When CoRh3Al4 (space group P4/mmm) is calculated with r²SCAN, the formation energy is -1.01 eV/atom.

We ran r²SCAN on Ba4Bi3SbO12 (space group C2/m) and found that its r2SCAN gap without the coupling is 0.99 eV.

We ran r²SCAN on SrRhSn₂ (space group Cmcm, #63) and found that its states at the Fermi level is 0.43 per eV per atom.

We ran r²SCAN on CaMgIn₄ (space group Immm, #71) and found that its formation energy is -0.31 eV/atom.

We ran r2SCAN+rVV10 shifted to the HSE06 gap on CsLaCdTe3 (space group Cmcm) and found that its calculated onset above band gap is 0.18 eV, its onset of direct absorption at 10 per μm is 3.01 eV, its direct absorption at 589 nm is 0.00 per μm and its efficiency of an ideal solar cell 0.5 μm thick by direct absorption is 10.1 %.

When CaNiZn (space group Pnma, #62) is calculated with r²SCAN, the interband ε2 (0.5 eV) is 55, the interband ε2 (0.75 eV) is 41, the interband ε2 (1 eV) is 30, the interband ε2 (1.25 eV) is 30, the interband ε2 (1.5 eV) is 29 and the interband ε2 (2 eV) is 18.

We ran r²SCAN on MnRuPdAl (space group F4̄3m, #216) and found that its permittivity at 633 nm (ε1) is 4.9 and its permittivity at 633 nm (ε2) is 18.

When CaIr₃P₂ (space group C2/m, #12) is calculated with r²SCAN, the interband ε2 (3 eV) is 15 and the interband ε2 (5 eV) is 8.9.

When SrPt4Ga2Al (space group R-3m) is calculated with r²SCAN, the nearest neighbours (Pt–Al) is 2.44 Å, the nearest neighbours (Pt–Ga) is 2.49 Å and the nearest neighbours (Sr–Pt) is 3.28 Å.

We ran r2SCAN+rVV10 on PdIrTe₆ (space group R3̄, #148) and found that its volume is 25.3 Å³/atom.

When Ca4Ag2Sn (space group R-3m) is calculated with r²SCAN, the absorption of a small sphere in water (400 to 700 nm) is 34 μm²/μm³ and the absorption of a small sphere in water (700 to 1350 nm) is 6.0 μm²/μm³.

We ran r2SCAN+U on Rb3U2O7 (space group Cmcm) and found that its other spins edge below the valence band top is 0.86 eV and its other spins edge above the conduction band bottom is 0.04 eV.

When UTi2O6 (space group C2/m) is calculated with r2SCAN+U, the electrons per atom (filled shells, U 6d) is 1.3, the band centre from the valence band top (filled shells, U 6d) is -5.23 eV, the electrons per atom (filled shells, U 5f) is 2.7, the band centre from the valence band top (filled shells, U 5f) is -1.12 eV, the electrons per atom (filled shells, Ti 3d) is 1.9 and the band centre from the valence band top (filled shells, Ti 3d) is -5.24 eV.

When V₃B₄ (space group Immm, #71) is calculated with r²SCAN, the bulk modulus is 293 GPa.

When Zr6PdIn2 (space group P-62m) is calculated with r²SCAN, the electrons per atom (filled shells, In 5p) is 2.5 and the band centre from the Fermi level (filled shells, In 5p) is -2.03 eV.

When Hf₂Ru₃Ga (space group P4/mmm, #123) is calculated with r²SCAN, the resistivity times mean free path along worst axis is 15.1 ×10⁻¹⁶ Ω m².